formula, space group, case, method, result
Al2SbAs, P-4m2, "Ru on Al's site, an ordered alloy", r2SCAN+rVV10, QTAIM charge of the Ru atom with the defect in the +1 charge state -0.04 e; QTAIM charge of the Ru atom with the defect in the 0 charge state -0.05 e
cubic Ga7AlAs8, "F-43m, cubic", "interstitial Ru, ordered phase of the alloy", r2SCAN, QTAIM charge of the Ru atom with the defect in the +2 charge state -0.04 e; QTAIM charge of the Ru atom with the defect in the +1 charge state -0.12 e; QTAIM charge of the Ru atom with the defect in the 0 charge state -0.22 e